Calculated properties

According to HSE06, a neutral Ni monovacancy (site 3 of 3) in Ru₃PtNi₃Ge₄ in P3m1 (33-atom cell) has an average DOS within approximately ±0.4 eV of the Fermi level of 0.485 states/eV per atom.
At the SCAN level, a neutral C monovacancy in CSi₇ in P4̄m2 (32-atom cell) shows an average DOS within approximately ±0.4 eV of the Fermi level of 0.074 states/eV per atom.
At the WC level, Ba₂MgGa₂As₄ in C2/m shows an average DOS within approximately ±0.4 eV of the Fermi level of 0.147 states/eV per atom.
At the OFR2 level, a neutral Rh monovacancy in Mg₃RhPt₂ in P3̄m1 (48-atom cell) shows an average DOS within approximately ±0.4 eV of the Fermi level of 0.260 states/eV per atom.
At the PBEsol level, BaCa in R-3m shows an average DOS within approximately ±0.4 eV of the Fermi level of 1.463 states/eV per atom.
At the r2SCAN+rVV10 level, a neutral Xe interstitial in Mg₂TiGa in P4/mmm (32-atom cell) shows an average DOS within approximately ±0.4 eV of the Fermi level of 0.548 states/eV per atom.
According to r2SCAN+D3(BJ)+SOC, V6GeSb in Pm-3 has an average DOS within approximately ±0.4 eV of the Fermi level of 1.056 states/eV per atom.
At the optB88-vdW level, orthorhombic Cu₂GeSe₃ in Imm2 shows an average DOS within approximately ±0.4 eV of the Fermi level of 0.211 states/eV per atom.
At the r2SCAN level, Bi on the Au site in Pd₂AuSe₃ in P3̄m1 (1 in 6) shows an average DOS within approximately ±0.4 eV of the Fermi level of 0.239 states/eV per atom.
At the r2SCAN level, a neutral Ta antisite on the Ti site in Sr₃TaTi₂O₉ in P3̄m1 (45-atom cell) shows an average DOS within approximately ±0.4 eV of the Fermi level of 0.209 states/eV per atom.
According to PBEsol+D3(BJ), Si on the Ge site (12-fold site) in LaGe₃ in R3̄m (11.1% Si) has an average DOS within approximately ±0.4 eV of the Fermi level of 0.403 states/eV per atom.
At the r2SCAN level, NbMoN in P3m1 shows an average DOS within approximately ±0.4 eV of the Fermi level of 0.605 states/eV per atom.
According to HSE06, a neutral W antisite on the Ir site in IrWO₅ in Amm2 (28-atom cell) has an average DOS within approximately ±0.4 eV of the Fermi level of 0.218 states/eV per atom.
At the PBEsol level, Sr substituting for Mo in A15 Mo3Si in Pm-3n (1 in 24) shows an average DOS within approximately ±0.4 eV of the Fermi level of 0.506 states/eV per atom.
According to LDA, MnCoFe₂Pt₄Pd₂Ni₂ in Pm has an average DOS within approximately ±0.4 eV of the Fermi level of 1.194 states/eV per atom, a spin polarization near EF of -17.49 % and a maximum local spin moment of 2.839 μ_B.
At the rev-vdW-DF2 level, MnAsSe₄ in P1̄ shows an average DOS within approximately ±0.4 eV of the Fermi level of 0.416 states/eV per atom, a spin polarization near EF of 4.69 % and a maximum local spin moment of 2.672 μ_B.
At the WC level, Sr₂Au₄AgSn₃ in P4̄m2 shows an average DOS within approximately ±0.4 eV of the Fermi level of 0.381 states/eV per atom.
According to HSE06, Ba₈Sr₆Ir in R3̄ has an average DOS within approximately ±0.4 eV of the Fermi level of 1.011 states/eV per atom.
According to r2SCAN+SOC, a neutral Pd vacancy (site 2 of 3) in Ca2Pd4Ga3Sb in P-4m2 (30-atom cell) has an average DOS within approximately ±0.4 eV of the Fermi level of 0.410 states/eV per atom.
According to r2SCAN, Ga on the Si site in Ti₂CSi in P6₃/mmc (25% Ga) has an average DOS within approximately ±0.4 eV of the Fermi level of 0.367 states/eV per atom.
According to SOGGA11, Y₃NiGa₃Si₂ in P31m has an average DOS within approximately ±0.4 eV of the Fermi level of 0.442 states/eV per atom.
According to HSEsol, a neutral Co monovacancy in RuCo₂CuAl₄ in R3̄m (32-atom cell) has an average DOS within approximately ±0.4 eV of the Fermi level of 0.360 states/eV per atom.
According to HSE06, Cu substituting for Sn (site 1 of 2) in CdSn3Te4 in P4/mmm (1 in 12) has an average DOS within approximately ±0.4 eV of the Fermi level of 0.225 states/eV per atom.
At the PBEsol level, MnFe₅Co₂ in I4/mmm shows an average DOS within approximately ±0.4 eV of the Fermi level of 0.995 states/eV per atom, a spin polarization near EF of 22.63 % and a maximum local spin moment of 2.426 μ_B.
At the N12 level, a neutral In monovacancy (next to 10 Hf and 2 In) in Hf₅In₃ in Cmmm (32-atom cell) shows an average DOS within approximately ±0.4 eV of the Fermi level of 0.892 states/eV per atom.
At the OFR2 level, Zr₃Ti₃V₄Si₆ in Amm2 shows an average DOS within approximately ±0.4 eV of the Fermi level of 0.652 states/eV per atom.
According to PBEsol, Y5Cu4Ga in P4/mmm has an average DOS within approximately ±0.4 eV of the Fermi level of 0.738 states/eV per atom.
At the HSE06 level, Ga on the As site in Sc₄AsS₄ in I4/m (1 in 4) shows an average DOS within approximately ±0.4 eV of the Fermi level of 0.246 states/eV per atom.
At the LDA+SOC level, Sn on the Al site in LuIrAl in P6̄2m (16.7% Sn) shows an average DOS within approximately ±0.4 eV of the Fermi level of 0.605 states/eV per atom.
According to PBEsol, Mn on the Fe site in Zr₃Fe in Cmcm (1 in 6) has an average DOS within approximately ±0.4 eV of the Fermi level of 1.241 states/eV per atom.
According to LDA, a neutral O interstitial in VMo₅Ge₂ in P4̄m2 (32-atom cell) has an average DOS within approximately ±0.4 eV of the Fermi level of 0.520 states/eV per atom.
According to PBEsol, a neutral O interstitial in LaPdAl₁₁ in P1̄ (26-atom cell) has an average DOS within approximately ±0.4 eV of the Fermi level of 0.390 states/eV per atom.